formula	space group	theory	result
Ti₂NiZn	Pmma	r²SCAN	EFG tensor eigenvalue Vzz for Ti 0.49 ×10²¹ V/m²; (Vxx − Vyy)/Vzz at the Ti site 0.29; unsigned quadrupole coupling constant (QCC) of Ti 2.91 MHz; Ti NQR frequency ν_NQR (highest line) 0.619 MHz; EFG tensor eigenvalue Vzz for Ni -1.37 ×10²¹ V/m²; (Vxx − Vyy)/Vzz at the Ni site 0.18
NaTlIBr	R3m	r2SCAN+rVV10	EFG tensor eigenvalue Vzz for I 7.21 ×10²¹ V/m²; (Vxx − Vyy)/Vzz at the I site 0.00; unsigned quadrupole coupling constant (QCC) of I 120 MHz; I NQR frequency ν_NQR (highest line) 36.0 MHz; EFG tensor eigenvalue Vzz for Br 0.38 ×10²¹ V/m²; (Vxx − Vyy)/Vzz at the Br site 0.00